Calculations on wurtzite zinc monoselenide [#186] with optB88-vdW yield an E − E_ZB of 6.63 meV per atom.
With GGA-PBE, we obtain for wurtzite ZnS [P63mc] (started as wurtzite) an E − E_ZB of 2.84 meV per atom.